DFT results

| Formula | Space group | Case | Functional | Remark | Result | experimental value |
|---|---|---|---|---|---|---|
| RbTlCdSe2 | C2/m | (010) surface, 6.6 Å film | HSE06 | - | theoretical minimum vertical band gap 2.353 eV | - |
| NaCuF3(100) | Pnma | 5.6 Å film | HSE06 | - | average distance from each atom to its closest neighbor 1.950 Å; film thickness (nucleus to nucleus) 4.659 Å; minimum interatomic distance 1.839 Å | - |
| Pd3CuSe6 | R3 | substitutional S on the Se site (SSe) (site 1 of 2), 1 in 24 | PBEsol | - | mean density of states in a window of roughly ±0.4 eV centred on E_F 0.434 states/eV per atom | - |
| kesterite Cu2ZnGeS4 | I-4 | Se substituting for Cu (site 2 of 2), 1 in 8 | r²SCAN | doubtful: the cells may differ in a second way, such as a distortion that only some of them made, so their differences needn't come from the stated change | energy of substitution 3.01 eV | - |
| VTe4 | P4/mcc | - | PBEsol+DMFT | - | maximum long-time d-shell magnetic moment in the paramagnetic phase 0.513 μB; maximum instantaneous local moment of a d shell 1.967 μB; mass enhancement factor 1.482 | - |
| IrPTe | Pbca | - | HSE06 | doubtful: it includes the strain energy of another functional's geometry | formation energy from the elements -0.67 eV per atom | - |
| NbS2H | R3m | free-standing 2D crystal, 2 layers | r²SCAN+D3(BJ) | - | theoretical band gap 2.14 eV | - |
| CuF3 | P6322 | - | r²SCAN | - | lattice parameter a 4.692 Å; lattice parameter c 4.451 Å | - |
| LaAu2Ag2(100) | I4/mmm | 4.0 Å film | PET-OMAD-S (machine-learned potential) | - | specific surface energy 1.08 J m⁻² | - |
| tetragonal SrHfO3 | I4/mcm | substitutional Re on the Hf site (ReHf), 1 in 8 | LDA | - | theoretical energy gap between occupied and unoccupied states 0.588 eV | - |
| Sn3PtS8 | P2/m | free-standing 2D crystal, 2 layers | HSE06+D3 | - | electron affinity 4.48 eV | - |
| Zr10Ga2Cd3In | Fmm2 | - | PBEsol | - | formation energy from the elements -0.28 eV per atom | - |
| Ti4Ga5Sn | P4/m | substitutional Ge on the Ga site (GeGa) (next to 5 Ga, 1 Sn and 6 Ti), 1 in 15 | r²SCAN+SOC | - | mean density of states in a window of roughly ±0.4 eV centred on E_F 0.484 states/eV per atom | - |
| Ba4MnTaO8 | Cmmm | neutral H in an interstitial position (H_{i}), 28-atom cell | HSE06 | - | theoretical largest E_g near the Fermi energy 2.002 eV; theoretical energy gap between occupied and unoccupied states 2.002 eV; total magnetic moment per cell 9 μB; maximum site-projected spin moment 4.493 μB | - |
| Ga3Al4P6As | R3m | substitutional Ge on the Ga site (GeGa) (next to 4 P), 1 in 9 | HSE06 | - | theoretical largest E_g near the Fermi energy 1.409 eV; theoretical energy gap between occupied and unoccupied states 0.000 eV | - |
| cubic CaF2(311) | - | 6.5 Å film | LDA | - | electron affinity 2.42 eV | - |
| Rb2TeBr4I2 | I4/m | - | AM05 | doubtful: it includes the strain energy of another functional's geometry | formation energy from the elements -1.02 eV per atom | - |
| MgCdHg3Te5 | Imm2 | (010) surface, 4.6 Å film | HSE06 | - | theoretical minimum vertical band gap 2.199 eV | - |
| Cs2MoOBr5 | I4mm | - | r²SCAN | - | hole effective mass m_h* harmonically averaged over directions 2.434 m0; maximum site-projected spin moment 0.475 μB | - |
| beta-FeSi2 | - | - | HSE06 | doubtful: it includes the strain energy of another functional's geometry | formation energy from the elements -0.07 eV per atom | formation enthalpy = -81.6 kJ/mol (298 K) |
| ordered BaIn0.5Ga3.5 | P-4m2 | neutral Ga vacancy defect (VGa) (site 4 of 5), 30-atom cell | r²SCAN | - | mean radial shift ⟨Δr⟩ of the defect's first neighbours (negative if inward) -0.064 Å; greatest distance moved by any host atom 0.080 Å | - |
| double perovskite Ba2CaReO6 | Fm-3m | substitutional La on the Ba site (LaBa), 1 in 8 | r²SCAN | doubtful | energy of substitution -0.19 eV | - |
| Li2TlMnBr6(100) | P-1 | 5.2 Å film | HSE06 | - | magnetization M 0.40 Bohr magnetons per atom | - |
| Eu2PI(11-20) | R-3m | 6.4 Å film | HSE06 | doubtful: it includes the strain energy of another functional's geometry | specific surface energy 0.70 J m⁻² | - |
| RbK2SbBr6 | R3 | substitutional Cl on the Br site (ClBr) (site 2 of 2), 1 in 18 | HSE06 | - | lattice parameter a 8.158 Å; lattice parameter c 21.20 Å; average nearest-neighbor distance at the doped site 2.729 Å; volume change per atom -0.818 % | - |
| Ca2PtAs2 | - | slab model of the (001) surface, about 10 Å thick (on the ordered crystal's own axes), with Bi for the outermost As | HSE06 | - | E_vac − E_F 4.73 eV | - |
| ordered Sn0.25Ge0.625Si0.125 | Pmm2 | neutral Si on the Ge site (SiGe) (site 3 of 5), 32-atom cell, from the pure elements | optPBE-vdW | doubtful: it includes the strain energy of another functional's geometry | formation energy 0.07 eV | - |
| MgV2Ga4 | I4/mmm | neutral Ga vacancy defect (Va_{Ga}), 28-atom cell | vdW-DF | - | mean density of states in a window of roughly ±0.4 eV centred on E_F 0.619 states/eV per atom | - |
| ordered Mg0.25Zn0.75S | P-43m | substitutional As on the S site (AsS), 1 in 16 | HSE06 | doubtful: it includes the strain energy of another functional's geometry | energy of substitution 2.88 eV | - |
| LiLuTe2 | R-3m | (11-20) surface, 10.5 Å film | r²SCAN | - | theoretical minimum vertical band gap 1.361 eV | - |
| AuAlS2 | R-3m | - | optB88-vdW | doubtful: it includes the strain energy of another functional's geometry | formation energy from the elements -0.91 eV per atom | - |
| RbBiF6 | R-3 | (11-20) surface, 15.7 Å film | TM | - | electron affinity 6.33 eV | - |